Calculated properties

Within AM05, the (010) surface of Sc2In2AlN5 (Imm2) (4.6 Å film) is found to have an E_vac − E_VBM of 3.93 eV. Within DFT (PBEsol), MnFe (Pm-3m) is found to have a cell length a of 2.772 Å, a mass per unit volume of 8.636 g/cm^3, a mean NN distance of 2.401 Å and a shortest nearest-neighbor distance of 2.401 Å. YB2C2 (P4/mbm) was studied in DFT (PBEsol), where its formation energy from the elements equals -0.50 eV atom⁻¹. Within DFT (PBE), a sheet of ZrSSe is found to have a conduction band minimum below the vacuum level of 5.11 eV. TiSiC2 (R3m) was studied in DFT (PBE) (remark: doubtful: it includes the strain energy of another functional's geometry), where its formation energy from the elements equals -0.11 eV atom⁻¹. The (010) face of marcasite FeTe2 (Pnnm) (12.5 Å film) was studied in DFT-LDA (remark: doubtful: it includes the strain energy of another functional's geometry), where its γ_surf equals 1.17 J m⁻². The Bi_Te defect (5-fold site) in Cu5ZnS4Te2 (P3m1) (1 in 6) was studied in DFT (PBE), where its electronic DOS in a window of about ±0.4 eV centered on the Fermi energy equals 0.401 states/eV per atom. Within WC, the (111) face of Rb2OsBr6 (Fm-3m) (6.0 Å film) is found to have a total magnetic moment per atom of 0.22 μB per atom. Al2S3 (R-3c) was studied in PET-OMat-S (machine-learned potential), where its V/N equals 17.5 Å3/atom. The N_O defect (next to 2 Ru) in Sr2TiRuO6 (P4/mmm) (16.7% N) was studied in DFT (PBE), where its electronic DOS in a window of about ±0.4 eV centered on the Fermi energy equals 0.271 states/eV per atom, its spin polarisation of the electronic states near the Fermi level equals -4.18 %, its total spin moment per cell equals 0.182 μ_B and its max. atomic spin moment ms equals 0.091 μ_B. The (10-10) surface of MoC (P63/mmc) (5.0 Å film) was studied in DFT (PBEsol), where its electron work function equals 4.62 eV. When MoC (phase not stated) is measured, the work function is 3.8 eV. The Sn_Bi defect in CdGeBi2 (P-4m2) (12.5% Sn) was studied in DFT-LDA, where its electronic DOS in a window of about ±0.4 eV centered on the Fermi energy equals 0.427 states/eV per atom. Within LDA (VWN), the (110) surface of zinc-blende BP (F-43m) (7.9 Å film) (remark: doubtful: it includes the strain energy of another functional's geometry) is found to have a γ_surf of 2.41 J m⁻². Within DFT (PBEsol), the As_Si defect (next to 3 Mn and 6 Sc) in ScMnSi (P-62m) (16.7% As) is found to have an electronic DOS in a window of about ±0.4 eV centered on the Fermi energy of 0.614 states/eV per atom, a spin polarisation of the electronic states near the Fermi level of -25.50 %, a total spin moment per cell of 11.92 μ_B and a max. atomic spin moment ms of 2.142 μ_B. Hg substituting for Ga (site 4 of 5) in Ga5AlAs6 (Pm) (1 in 10) was studied in DFT (PBEsol), where its calculated ε(lowest unoccupied) − ε(highest occupied) equals 0.000 eV. Within DFT (PBE), the B_C defect (site 3 of 5) in Si6C5Ge (P1) (1 in 10) is found to have an electronic DOS in a window of about ±0.4 eV centered on the Fermi energy of 0.044 states/eV per atom. Within PET-OMat-S (machine-learned potential), the V_Sr^× defect in BaSr2Hf3O9 (P4/mmm) (30-atom cell, from the pure elements) is found to have a formation energy E_f of 8.03 eV. Within r2SCAN meta-GGA, the Ta_i^× defect in TaSnS2 (P6_3/mmc) (32-atom cell, from the pure elements) (remark: doubtful: it includes the strain energy of another functional's geometry) is found to have a formation energy E_f of 1.24 eV. Within DFT (PBEsol), the F_O defect (next to 2 Hf and 1 Ti) in HfTiO4 (P2_12_12) (12.5% F) is found to have a total spin moment per cell of 1 μ_B and a max. atomic spin moment ms of 0.420 μ_B. The V_Se^× defect (site 3 of 3) in Cd2SSe (P3m1) (36-atom cell) was studied in HSE06@PBE, where its calculated largest spacing between adjacent energy levels near the Fermi level equals 1.686 eV and its calculated ε(lowest unoccupied) − ε(highest occupied) equals 1.686 eV. A sheet of Mg4H2O5 (P-3m1) (2 layers) was studied in SevenNet-0+D3(BJ) (machine-learned potential), where its cleavage energy equals 0.58 J m⁻². Pt substituting for Pd in Pd (Fm-3m) (1 in 27) was studied in DFT-LDA (remark: doubtful: the average over energy may be far from the value at the Fermi level itself, and can even change the other way), where its electronic DOS in a window of about ±0.4 eV centered on the Fermi energy equals 1.645 states/eV per atom. A slab cut parallel to the (111) plane of Cu3Ni (about 8 Å thick, with Co for the outermost Cu) was studied in DFT (PBEsol) (remark: doubtful), where its total magnetic moment per atom equals 0.74 μB per atom. FeTeO4F (C2/c) was studied in DFT (PBEsol) (remark: not the ground state), where its total magnetic moment per atom equals 0.71 μB per atom.